| Formula | Space group | System | Theory | Formation enthalpy [eV/atom] |
|---|---|---|---|---|
| CaMo6Se2S6 | R-3 | - | DFT (r2SCAN) | -0.95 |
| TlV5Se8 | Cm | - | DFT (r2SCAN) | -0.95 |
| calcium perrhenate | P-3m1 | - | optB86b-vdW | -2.13 |
| LiH5TeO6 | P1 | - | r²SCAN+rVV10 | -1.22 |
| RbKFe4O8 | P312 | - | r²SCAN+U | -1.51 |
| MnHg7O2 | C2/m | - | DFT (r2SCAN) | -0.56 |
| Li6OS2 | P-3m1 | - | DFT-PBE | -1.44 |
| Ba2ScOsO6 | P4/mmm | - | DFT (r2SCAN) | -2.68 |
| CsFeTe2 | I-4m2 | - | r²SCAN+rVV10 | -0.59 |
| CoFeVO5 | C2/c | - | DFT (r2SCAN) | -1.92 |
| RbHgNbF6 | F-43m | - | DFT (r2SCAN) | -2.98 |
| KNbWO6 | P3 | - | DFT (r2SCAN) | -2.56 |
| La3Ti2O7 | I4/mmm | - | DFT (r2SCAN) | -3.40 |
| GdHfRu6B4 | Pmmm | - | DFT (r2SCAN) | -0.49 |
| Sr2CuBS4 | Fddd | - | DFT-PBE | -1.15 |
| GdRu3B2 | P6/mmm | - | DFT (r2SCAN) | -0.48 |
| Na2AgHgF6 | P2_1/c | - | DFT (r2SCAN) | -2.05 |
| half-Heusler FeTiTe | - | - | DFT (r2SCAN) | -0.41 |
| W3Al4Ge2 | C2 | - | DFT (r2SCAN) | -0.09 |
| NaNbSe2 | P6_3/mmc | - | HSEsol | -1.21 |
| hexagonal Mn3Ge | P63/mmc | - | DFT (r2SCAN) | -0.12 |
| Ac2CuO4 | I4/mmm | - | hybrid DFT (HSE06) | -2.66 |
| Ba2Pt3Zn14 | R3m | NM calculation | DFT (r2SCAN) | -0.36 |
| MgNi2MnO4 | P2 | - | r²SCAN+U | -1.87 |